DFT results

| crystal | symmetry | system | method | remark | result |
|---|---|---|---|---|---|
| Ba1 Cu9 Ge4 | I4/mcm | (110) surface, top layer a half-occupied layer of Ba, then CuGe | r2SCAN | - | surface energy γ 1.19 J m⁻² |
| Ca1 Cu1 In2 | Cmcm | neutral Ca vacancy, calcium chemical potential at its upper limit | r2SCAN | - | formation energy 2.15 eV |
| α-quartz SiO2 | P3221 | Al on Si's site next to C on Si's site | HSE06 | shallow levels aren't counted | max. stable charge state 1 e; minimum stable defect charge q -1 e |
| PbCl2-type BaBrCl | - | (101) surface, top layer Br, then Ba, from the bulk band edges | HSE06 | - | VBM depth below vacuum 7.70 eV |
| As1 In2 P1 | P-4m2 | H interstitial | DD-RSH-CAM | - | charge-state transition level (+1/0) referenced to the VBM 0.93 eV; charge-state transition level (+1/0) under the CBM 0.00 eV |
| Cu6 S8 Se4 Sn3 Zn3 | Cm | Al replacing Zn, position 2a, x/a = 0.18, y/b = 0, z/c = 0.84 | r2SCAN with HSE06 band edges | - | charge-state transition level (+1/0) referenced to the VBM 0.92 eV; charge-state transition level (+1/0) under the CBM 0.01 eV |
| F7 Sn1 Y1 | P2_1/c | Y-on-Sn antisite | r2SCAN with HSE06 band edges | further charges may be stable | number of unpaired spins in charge state 0 1; number of unpaired spins in charge state -1 0.00 |
| Ba1 F6 Sr2 | I4/mmm | F vacancy, Wyckoff 4d, x = 0, y = 0.5, z = 0.25 | r2SCAN with HSE06 band edges | further charges may be stable | charge-state transition level (+1/0) referenced to the VBM 7.04 eV; charge-state transition level (+1/0) under the CBM 1.62 eV; charge-state transition level (0/-1) referenced to the VBM 8.38 eV; charge-state transition level (0/-1) under the CBM 0.28 eV |
| F2 O6 Rh1 S2 | P-1 | - | r2SCAN+rVV10 | - | area-normalized exfoliation energy 12.2 meV Å⁻²; exfoliation energy per atom 23 meV per atom; single-layer ionization energy (IE) 6.21 eV; monolayer electron affinity 4.57 eV |
| Mo0.75Sn0.25O2 | P4_2/mnm | substitutionally disordered alloy | r2SCAN+U | - | mean atomic volume 11.7 Å^3/atom |
| Al1 Cu1 F6 K1 | Pnma | (010) surface, top layer a half-occupied layer of F, then a half-occupied layer of AlF2, a half-occupied layer of F and KCuF2 | r2SCAN | - | surface energy γ 0.49 J m⁻² |
| Ag1.125Cu1.875PS4 | Pmn2_1 | substitutionally disordered alloy | r2SCAN | - | heat of formation -0.31 eV atom⁻¹ |